First-principles data

When Mn₆RuPd (#187) (+1.5% biaxial strain parallel to (0001)) is calculated with SCAN, the density of states within about 0.2 eV of the Fermi level is 1.115 states/eV per atom.
We ran DFT-r2SCAN on Ga6P5As (C222) (remark: doubtful) and found that its mean electron mass is 0.42 electron masses.
We ran r2SCAN+rVV10 on ZrGeO4 (I-4m2) (at 6 GPa) and found that its calculated band gap is 3.80 eV.
When θ-tantalum nitride is calculated with DFT-PBEsol (remark: without LO-TO splitting), the top optical phonon is 558 cm⁻¹.
When W₃MoTeSe₇ (#6) (-3% biaxial strain parallel to (001)) is calculated with GFN1-xTB (tight binding) (remark: doubtful: it relaxed to a cell whose proportions differ from the given one's by over 8%), the volume is 18.8 Å³ per atom.
When CsAgCoF₄ (#14) is calculated with PBE+U, the net moment is 0.43 μB per atom.
We ran DFT-PBEsol on Hg₇S₄Se₃ (#160) and found that its volume is 27.0 Å³ per atom.
When Mg6GaSb (Pmm2) is calculated with DFT (LDA), the density of states within about 0.2 eV of the Fermi level is 0.411 states/eV per atom.
When Al₄In₄Sb₅As₃ (#156) is calculated with DFT-PBE, the energy of formation is -0.16 eV per atom.
We ran SevenNet-l3i5 (machine-learned potential) on Ca₂BiTaO₆ (#87) and found that its lowest optical phonon at the zone centre (negative if imaginary) is -197.8 cm⁻¹.
We ran DFT-PBE on YbH2 (Pnma) and found that its calculated smallest direct gap is 0.322 eV.
When ordered Sn₀.₁Si₀.₄Ge₀.₅ (#8) (uniaxial strain ∥ [001]: +1.5%) is calculated with DFT-PBE, the calculated smallest direct gap is 0.452 eV.